{"formula": "reaction Ir(acac)(CO)* → Ir(acac)* + CO* on Si-terminated IrSi(011) (axes b < a < c)", "case": "acac: acetylacetonate", "xc": "r2SCAN+rVV10//rev-vdW-DF2", "remark": "the same calculation in rev-vdW-DF2 missed its lab check; the barrier may be far too high, as the path may not begin at the reactant's lowest pose", "activation energy from the adsorbed reactant [eV]": 2.20}
{"formula": "TiO2 in the rutile structure with Al on 1 of the Ti sites and F on 1 of the O sites in 8 formula units", "case": "lowest-energy configuration found, (101) film coherently strained to MoO2, space group P1", "xc": "r2SCAN+rVV10", "remark": "not checked against measurements; for one orientation of the dopants", "strain energy relative to the unstrained cell [meV per formula unit]": 113.9, "mean in-plane stress (positive for tension) [GPa]": 11.4, "in-plane strain ε∥ applied via the basal lattice parameter (> 0 for tension) [%]": 6.07, "in-plane misfit strain from the c lattice constant (tensile positive) [%]": -5.52}
{"formula": "splitting of Ti(NH2)Cl* into TiCl* + NH2* on the mixed nitrogen/titanium-terminated TiN(100) surface", "xc": "harmonic transition-state theory on optB88-vdW//rev-vdW-DF2", "remark": "the same calculation in rev-vdW-DF2 missed its lab check on barriers", "200 °C forward rate constant, log10(k/s⁻¹)": -8.8, "300 °C forward rate constant, log10(k/s⁻¹)": -5.0, "400 °C forward rate constant, log10(k/s⁻¹)": -2.4, "log10 of the reverse rate coefficient in s⁻¹ per surface site at 300 °C, for unit coverages of the reacting species": 10.6}
{"formula": "clean TiN(100) vs. a-SiO2 with 4.1 OH/nm²", "case": "initial uptake of WCl5 after the inhibitor aniline (100 Pa; a layer with a one-molecule gap in each cell wherever it stays), p_precursor = 10 Pa", "xc": "transition-state theory on r2SCAN+rVV10 (no better than guessing on published processes)", "remark": "this method missed its lab check on sticking probabilities; first steps on ideal surfaces, not a film's selectivity; one patch of a glass that a learned potential made; the slab has a lower form; this approach missed its lab check on selectivity; uptake on TiN(100) is rough", "log₁₀ of the uptake selectivity ratio, TiN(100) over SiO2, at 250 °C": 0.1, "log₁₀ of the uptake selectivity ratio, TiN(100) over SiO2, at 400 °C": 0.7, "log₁₀ of the uptake selectivity ratio, TiN(100) over SiO2, at 550 °C": 1.2}
{"formula": "the gas-phase reaction MoCpH(CO)3 → MoH(CO)3 + Cp", "xc": "r2SCAN-D4//PBE0-D3(BJ)", "remark": "not checked against measurements", "bond dissociation energy at 298 K (as an enthalpy) [kJ mol⁻¹]": 465.5}
{"formula": "reaction 1/2 [RuF5]2(g) + 5/4 [AlH(CH3)2]2(g) → Ru(s) + 5/2 Al(CH3)2F(g) + 5/2 HF(g)", "xc": "ωB97M-V with measured sublimation enthalpies", "remark": "this method missed its lab check", "reaction enthalpy ΔH at T = 298 K [eV]": -7.73}
{"formula": "ionizing electron–Si(O)H(OH) collision yielding a rearranged Si(O)H cation, neutral OH and 2 free electrons in the gas phase", "xc": "r2SCAN-D4//ωB97X-D3(BJ)", "remark": "not checked against measurements", "minimum energy thermochemically required for the reaction at 0 K [eV]": 11.84}
{"formula": "F-43m SiGe host with carbon incorporated at 1.56% of the germanium lattice positions (3.7×10²⁰ cm⁻³)", "case": "periodically doped ordered alloy, neutral impurities, r2SCAN cell parameters from before doping, excluding SOC", "xc": "TASK on r2SCAN geometries", "remark": "not checked against measurements", "number of free carriers per dopant atom in the host bands": 0.00}
{"formula": "bare MgO(100)", "case": "Ga atom (bonded to 3 C, and to O of the surface) of intact adsorbed GaMe3, coverage 0.71 per nm²", "xc": "r2SCAN+rVV10", "Ga-C bond length (min) [Å]": 1.99, "longest Ga-C bond distance [Å]": 2.01, "adsorbate–surface Ga–O bond length [Å]": 2.04, "height above the topmost non-hydrogen atom of the adsorbate-free surface [Å]": 2.2}
{"formula": "a shorted capacitor of polar (Pca21) HfO2 (001) between Zr-ended ZrN(111) electrodes", "case": "8 cation planes thick, rock-salt ZrN strained to fit the film, abrupt single-domain model, polarization counted from cubic fluorite, planes counted from the interface that the polarization points away from", "xc": "r2SCAN+rVV10", "remark": "not checked against measurements; the electrode is strained by up to 6.9%", "mean Bader charge per cation in cation plane 7 [e]": 2.62, "mean Bader charge per cation in cation plane 8 [e]": 1.69}
{"formula": "diamond cubic Si", "sg": "Fd-3m", "case": "As_i, charge 0, spin 1/2, about Cs symmetry, nucleus: Si with 4 Si at 2.31 to 2.36 Å, 3.77 Å from the atom with the most spin, mean of 2 alike", "xc": "HSE06", "remark": "the isotropic part lacks core polarization", "isotropic HFCC of ²⁹Si [MHz]": -36.4, "²⁹Si dipolar hyperfine coupling T (A∥ = a_iso + 2T) [MHz]": -2.05}
{"formula": "an intermediate of the gas-phase ligand exchange ScBr3 + AlI3 → ScBr2I + AlBrI2", "case": "singlet, with both the old and the new bonds", "xc": "ωB97X-D3(BJ)", "entropy with respect to the infinitely separated reactants (298 K, 1 bar) [J/(mol K)]": -167.4, "Hirshfeld group charge Q of the atoms originating from the first reactant [e]": -0.04}
{"formula": "neutral Ga atom interacting with a neutral Sr atom in vacuum", "case": "state: lowest found, energy reference: free atoms", "xc": "scalar-relativistic Hartree-Fock", "remark": "not checked against measurements", "interatomic potential at 0.6 Å [eV]": 1064.3, "interatomic potential at 0.7 Å [eV]": 587.1, "interatomic potential at 0.8 Å [eV]": 345.4, "interatomic potential at 0.9 Å [eV]": 216.5, "interatomic potential at 1 Å [eV]": 142.3, "interatomic potential at 1.1 Å [eV]": 96.18}
{"formula": "a-InZnO (In:Zn = 1:3)", "case": "In atom (neighbours O at 2.10, 2.10, 2.12, 2.21 and 2.27 Å; nearest metal Zn at 3.26 Å; 2.6 Å from the defect) at an O vacancy (charge +1; the missing O was bonded to 2 In and 2 Zn; nearest metals In at 1.8 Å, Zn at 2.3 Å, In at 2.6 Å, Zn at 3.2 Å and Zn at 3.3 Å)", "xc": "r2SCAN", "remark": "a learned potential made the glass; it may ionize in a larger cell; this form is never the stable one in HSE06", "s-orbital spin population in the atom's PAW sphere [electrons]": 0.003, "p component of the local spin magnetization in the PAW sphere [electrons]": 0.002, "d contribution to the atomic spin moment inside the PAW sphere [electrons]": 0.003}
{"formula": "gaseous CH2FCHF", "case": "name: 1,2-difluoroethyl radical", "xc": "ωB97X-D3(BJ)", "least positive Hirshfeld charge at a single F center [e]": -0.14, "maximum Hirshfeld atomic charge q_max(F) [e]": -0.07, "net charge on the CH group from Hirshfeld population analysis [e]": 0.09, "net charge on the CH2 group from Hirshfeld population analysis [e]": 0.12, "lowest Hirshfeld spin population among the fluorine atoms": 0.06, "maximum Hirshfeld spin population on a single F atom": 0.13}
{"formula": "Ta adatom on the Al-terminated D0_22-Al3Ta(101) surface", "case": "unreconstructed surface, lowest-energy termination", "xc": "r2SCAN", "remark": "not checked against measurements; its lowest form is Ta on Al's site plus Al adatom; this ideal face wouldn't be stable in equilibrium", "effective formation energy at 300 °C relative to the stoichiometric bulk crystal [eV]": 0.18}
{"formula": "4H-SiC", "case": "F_C, energetically preferred configuration in each charge state", "xc": "HSE06", "remark": "not checked against measurements", "formation energy relative to the unstrained crystal at -1.5% hydrostatic volume strain, defect charge 0 [meV]": 130, "formation energy relative to the unstrained crystal at +1.5% hydrostatic volume strain, defect charge 0 [meV]": -135, "ΔE_form (+2% biaxial strain, (001) plane, q = 0) [meV]": -154, "strain-induced shift in formation energy for the lowest-energy defect orientation, uniaxial stress along [100], -1% strain, q = 0 [meV]": -117, "strain-induced shift in formation energy for the lowest-energy defect orientation, uniaxial stress along [100], +1% strain, q = 0 [meV]": -82}
{"formula": "single Ru atom adsorbed on Cu(111) at a biaxial strain of −1.5%", "xc": "PBEsol", "remark": "not checked against measurements", "hopping diffusion barrier E_hop along the lowest-barrier direction [eV]": 0.015}
{"formula": "wurtzite GaN with Ca on 25% of the cation sites and Sn on 25% of the cation sites", "case": "stress-free, one quasi-random Ga24Ca12Sn12N48 cell", "xc": "r2SCAN+rVV10", "average AIM (Bader) charge of Ga [e]": 1.63, "average AIM (Bader) charge of Ca [e]": 1.46, "average AIM (Bader) charge of Sn [e]": 1.96, "average AIM (Bader) charge of N [e]": -1.67}
{"formula": "a 6-atom Cu cluster on bare rutile TiO2(110)", "case": "lowest form found, unreacted with the surface", "xc": "HSE06+D3(BJ)//r2SCAN+rVV10", "remark": "the same calculation in r2SCAN+rVV10 missed its lab check; the program warned about an electronic state; depends on the slab's thickness", "per-atom dissociation energy of the supported cluster into isolated adatoms [eV]": 0.95, "Eb/n relative to isolated gas-phase atoms (positive = bound) [eV]": 2.40, "E_frag (4 + 2 atoms, fragments adsorbed) [eV]": 1.13}
{"formula": "amorphous InGaZnO4", "case": "O atom (bonded to 1 Ga and 2 Zn; 3.01 Å from the defect) at interstitial H (charge -1; as H on metal; nearest metals Ga at 1.7 Å, Zn at 1.7 Å, Ga at 3.0 Å, In at 3.3 Å and Ga at 3.4 Å)", "xc": "r2SCAN", "remark": "such values missed their lab check; a learned potential made the glass; the structure isn't a minimum in HSE06; usually not the lowest form at this charge", "electric quadrupole coupling constant C_Q of the O-17 nucleus [MHz]": 4.92, "asymmetry parameter of the nuclear quadrupole interaction": 0.54}
{"formula": "single Pt atom on free-standing graphene with a six-atom vacancy (one ring removed) whose 6 edge atoms are substituted by O", "case": "at the saddle point for penetration through the sheet", "xc": "r2SCAN+rVV10", "energy penalty for distorting the sheet [eV]": 4.42}
{"formula": "orthorhombic LiSr2Ge3", "sg": "Fmmm", "case": "r2SCAN-relaxed structure, a < b < c", "xc": "r2SCAN with spin–orbit coupling + Boltzmann transport with a constant mean free path", "remark": "the same calculation in r2SCAN missed its lab check; the mean Hall coefficient's sign depends on the scattering that is assumed; so anisotropic that a polycrystal's value can lie far from the mean", "295 K ordinary Hall coeff. (low field, B along a, − for electrons, + for holes) [×10⁻¹⁰ m³/C]": -19.2, "ordinary low-field Hall coefficient RH for B ∥ b at 295 K (negative for electrons) [×10⁻¹⁰ m³/C]": -34.8, "low-field ordinary Hall coefficient RH at 295 K for B ∥ c [×10⁻¹⁰ m³/C]": 35.4, "low-field ordinary Hall constant at 295 K, averaged over field directions (positive if hole-like) [×10⁻¹⁰ m³/C]": -6.20}
{"formula": "gaseous POF3", "case": "name: phosphoryl fluoride", "xc": "B2GP-PLYP-D3(BJ)//ωB97X-D3(BJ)", "remark": "not checked against measurements", "vertical IP [eV]": 13.44, "adiabatic ionization energy (AIE) [eV]": 12.47, "electron affinity E(optimized neutral) − E(optimized anion) [eV]": 0.10, "anion vertical detachment energy [eV]": 3.21}
{"formula": "the gas-phase dissociative ionization e⁻ + SnH2(NHMe2) → SnH2⁺ (as loosely held pieces) + HNMe2 + 2 e⁻", "xc": "PBE0-D3(BJ)//ωB97X-D3(BJ)", "remark": "not checked against measurements", "minimum energy thermochemically required for the reaction at 0 K [eV]": 8.82}
{"formula": "disordered RuO2 layer on Ru(0001), with 3.8 OH per nm² (a model of ruthenium's native oxide)", "case": "RuO4 adsorbed, 1.57 nm² cell", "xc": "r2SCAN+rVV10", "remark": "a structure isn't fully relaxed; includes a rearrangement of the surface; its electronic state is in doubt; one patch of a glass that a learned potential made", "d_min(O_molecule–Ru_surface) [Å]": 1.90, "d_min(Ru_molecule–O_surface) [Å]": 2.00, "d_min(O_molecule–H_surface) [Å]": 2.14, "maximum relative elongation of the molecule's Ru–O bonds on adsorption [%]": 11, "net molecular charge in the adsorbed state (Bader partitioning) [e]": -0.79}
{"formula": "a-InGaO (In:Ga = 1:5)", "case": "O atom (neighbours Ga at 1.85 Å (which has 2 O), Ga at 1.88 Å (5 O), Ga at 1.93 Å (5 O); 3.0 Å from the defect) at an O vacancy holding one H (charge 0; as H on metal; the missing O was bonded to 3 Ga; nearest metals Ga at 1.8 Å, Ga at 2.1 Å, Ga at 2.3 Å, Ga at 3.2 Å and Ga at 3.3 Å)", "xc": "r2SCAN", "remark": "a learned potential made the glass; it may ionize in a larger cell; this form is never the stable one in HSE06", "s-orbital spin population in the atom's PAW sphere [electrons]": 0.008, "p component of the local spin magnetization in the PAW sphere [electrons]": 0.050}
{"formula": "orthorhombic CaPtGa", "sg": "Pnma", "case": "r2SCAN-optimized geometry with lattice parameters b < a < c", "xc": "LAK", "G/A (ballistic) across (001) [×10¹⁵ S/m²]": 0.384, "G/A (ballistic) across (100) [×10¹⁵ S/m²]": 0.484, "G/A (ballistic) across (010) [×10¹⁵ S/m²]": 0.621, "G/A (ballistic) across (110) [×10¹⁵ S/m²]": 0.615, "G/A (ballistic) across (101) [×10¹⁵ S/m²]": 0.460, "G/A (ballistic) across (011) [×10¹⁵ S/m²]": 0.568}
{"formula": "Gd impurity replacing Hf at the 180° DW on (100) in the polar o-phase (Pca2_1) of HfO2", "case": "tetragonal mode preserved across the wall, polar layers in registry, charge state -1, defect at (0, 0, 0) in the nonpolar parent cell, one defect per 51 Å² of wall, wall motion with O remaining inside its cation tetrahedron", "xc": "LDA on r2SCAN+rVV10 geometries", "remark": "not checked against measurements; the fixed cell favours places midway through a step; depends on the cell's width; uncorrected for its images' field, which can attract the wall", "ΔE‡ of the domain-wall step through the defect, easier direction [eV]": 0.041, "migration barrier for the domain-wall step through the defect, harder direction [eV]": 0.042, "overall DW propagation barrier across the defect site (easier direction) [eV]": 0.402, "overall barrier to wall passage through the defect, higher-barrier direction [eV]": 0.406}
{"formula": "ferroelectric orthorhombic HfO2", "case": "N_i", "xc": "r2SCAN", "remark": "the spin is unsure; a lower state may be missing", "μ_N in the PAW sphere at defect charge state q = +2 [μB]": 0.43, "μ_N in the PAW sphere at defect charge state q = 0 [μB]": 0.45}
{"formula": "cubic Y2O3", "case": "Cu_i", "xc": "DD-RSH-CAM", "remark": "a lower state may be missing; the carriers may be the host's own; this method missed its lab check on levels", "ZPL (e⁻ capture at q = +2) [eV]": 3.84, "reorganisation energy λ for electron capture by a centre of charge +2 [eV]": 1.87, "free-to-bound emission peak (radiative electron capture, initial q = +2) [eV]": 1.97, "emission bandwidth at room temperature for electron capture by a center of charge +2 [eV]": 0.84}
{"formula": "vacancy-compensated Sr-doped Pca2₁ ZrO2, Sr on 3.12% of cation sites and vacancies on 1.56% of O sites", "case": "on a (111) polar-phase template at +1% epitaxial strain, in its own energetically favored orientation, one Zr31SrO63 quasirandom configuration", "xc": "r2SCAN", "remark": "not checked against measurements", "total energy difference with respect to the Pca2_1 ferroelectric film [meV per formula unit]": 0.0}